DFT results

At the r2SCAN+rVV10 level, the reaction Si-H + HBr → Si-Br + H2 of one molecule with one Si-H bond in hydrogenated amorphous silicon carbonitride (SiCN:H) with 39% H (modelled as Si36N22C28H54) (at one 1.49 Å bond picked for a low product, with the attacked Si bonded to 1 H and 3 N, and the leaving H to 1 Si) (remark: the glass is a bond-switching model) shows a zero-point energy correction to the pre-reaction complex energy (relative to the free gas and the empty glass) of 0.04 eV and a ZPE correction to the reaction energy (relative to the free gas and the empty glass, by-product removed to the gas phase) of -0.10 eV.

According to PBE0-D3(BJ)//ωB97X-D3(BJ), the gas-phase dissociative electron attachment e⁻ + SnMe(NMe2)3 → SnMe(NMe2)2⁻ + NMe2 (remark: not checked against measurements) has a 0 K thermochemical limit for the reaction of 0.50 eV.